When a Zn atom (bonded to 4 O; 3.38 Å from the defect) at interstitial H (charge -1; as a hydroxyl; nearest metals Zn at 2.2 Å, In at 2.6 Å, Ga at 2.6 Å, In at 2.7 Å and In at 2.8 Å) in amorphous InGaZnO4 (cooled at 3 K/ps) is calculated with LAK on r2SCAN geometries (remark: such values missed their lab check; a learned potential made the glass; metals trap two of the electrons, and in HSE06 such forms are almost never as stable as charge +1; includes a lasting rearrangement of the glass), the ⁶⁷Zn quadrupole coupling constant (C_Q) is -20.4 MHz.